Simulation summary

compound, symmetry, system, method, remark, surface energy [J m⁻²]
Li3Zn4NbS8, P2, (110) surface, r2SCAN, -, 0.4
Ca2FeTaO6, P21/c, (100) surface, r2SCAN+U, -, 1.3
monoclinic Tl₂TiO₃, No. 11, (310)-oriented surface, r2SCAN, -, 0.2
orthorhombic bismuth oxysulfide (Bi₂O₂S), No. 58, (021)-oriented surface, r2SCAN+rVV10, -, 0.7
InGa3Se5, P1, (11-2) surface, r2SCAN, -, 0.3
tetragonal U₄Zr₅C₉, No. 139, (110)-oriented surface, PBEsol, -, 1.6
orthorhombic In₂SiSe₄, No. 23, (100)-oriented surface, r2SCAN+rVV10, -, 0.2
orthorhombic Ta₂NbCo₃Si₃, No. 62, "(111)-oriented surface, spin-unpolarized", r2SCAN, -, 3.0
tetragonal LuCu₂O₄, No. 88, (101)-oriented surface, r2SCAN+U+rVV10, may be polar, 1.8
CuGe2P3, Cc, (11-1) surface, r2SCAN, -, 0.9
cubic IrPS, No. 198, (210)-oriented surface, r2SCAN+rVV10, -, 2.4
rhombohedral CaNi₄O₈, No. 166, (011̄5)-oriented surface, r2SCAN+U, may be polar, 1.0
CoGeAs, P21/c, (010) surface, r2SCAN, -, 1.1
Co2Ir3, C2/m, (101) surface, r2SCAN, -, 2.7
orthorhombic Ra₂PtAu₂, No. 63, (010)-oriented surface, r2SCAN, -, 0.3
orthorhombic AgCu₃O₄, No. 47, (301)-oriented surface, r2SCAN, -, 0.6